DFT results

MACE-MPA-0+D3(BJ) (machine-learned potential) run on ordered KO4I0.5Br0.5 (space group I-4m2, #119) finished: lowest Γ-point phonon frequency excluding acoustic modes (imaginary reported as negative) = -89.49 cm⁻¹